Simulation summary

formula & symmetry & theory & result \\
\hline
BiIn3Te4 & I4/mmm & r2SCAN+rVV10 & nearest-neighbour In–Te distance 3.12 angstrom; nearest-neighbour Bi–Te distance 3.13 angstrom \\
C7H4O3Pb & P21/c & r2SCAN+rVV10 & nearest-neighbour H–C distance 1.08 angstrom; nearest-neighbour C–O distance 1.25 angstrom; shortest C–C bond length 1.38 angstrom; nearest-neighbour Pb–O distance 2.30 angstrom \\
W2Mn3Si & R-3m & r2SCAN meta-GGA & nearest-neighbour Mn–Si distance 2.38 angstrom; nearest-neighbour W–Mn distance 2.79 angstrom \\
Ba2Cr7O14 & R-3m & r2SCAN+U & nearest-neighbour Cr–O distance 1.75 angstrom; nearest-neighbour Ba–O distance 2.83 angstrom \\
Lu2OsB6 & Pbam & r2SCAN meta-GGA & shortest B–B bond length 1.72 angstrom; nearest-neighbour Os–B distance 2.31 angstrom; nearest-neighbour Lu–B distance 2.54 angstrom \\
Ba2Ni5Si4 & C2/m & r2SCAN meta-GGA & nearest-neighbour Ni–Si distance 2.20 angstrom; shortest Ni–Ni bond length 2.47 angstrom; nearest-neighbour Ba–Ni distance 3.38 angstrom \\
NiRh2 & Cmcm & r2SCAN meta-GGA & shortest Ni–Ni bond length 2.60 angstrom; nearest-neighbour Ni–Rh distance 2.60 angstrom; shortest Rh–Rh bond length 2.61 angstrom \\
CaMgTaN3 & P21/m & r2SCAN meta-GGA & nearest-neighbour Ta–N distance 1.95 angstrom; nearest-neighbour Mg–N distance 2.16 angstrom; nearest-neighbour Ca–N distance 2.34 angstrom \\
Sc4Ag & I4/mmm & r2SCAN meta-GGA & nearest-neighbour Sc–Ag distance 2.95 angstrom; shortest Sc–Sc bond length 3.27 angstrom \\
Mn2Pd3Pt3 & Pmmm & r2SCAN meta-GGA & nearest-neighbour Mn–Pd distance 2.76 angstrom; nearest-neighbour Pd–Pt distance 2.76 angstrom; shortest Pt–Pt bond length 2.76 angstrom \\
SrSb2 & Cmm2 & r2SCAN+rVV10 & shortest Sb–Sb bond length 2.92 angstrom; nearest-neighbour Sr–Sb distance 3.38 angstrom \\
NaPrS2 & R-3m & r2SCAN meta-GGA & nearest-neighbour Pr–S distance 2.87 angstrom; nearest-neighbour Na–S distance 2.97 angstrom \\
Sr2Ni3CuSn4 & P-4m2 & r2SCAN meta-GGA & nearest-neighbour Ni–Sn distance 2.58 angstrom; nearest-neighbour Cu–Sn distance 2.60 angstrom; nearest-neighbour Sr–Ni distance 3.38 angstrom \\
Sr3Th3NpN8 & R-3m & r2SCAN meta-GGA & nearest-neighbour Np–N distance 2.19 angstrom; nearest-neighbour Th–N distance 2.47 angstrom; nearest-neighbour Sr–N distance 2.73 angstrom \\
NiCuAs2 & P-3m1 & r2SCAN meta-GGA & nearest-neighbour Ni–As distance 2.41 angstrom; nearest-neighbour Ni–Cu distance 2.50 angstrom \\
PbTiS3 & Pnma & r2SCAN meta-GGA & nearest-neighbour Ti–S distance 2.39 angstrom; nearest-neighbour Pb–S distance 2.73 angstrom \\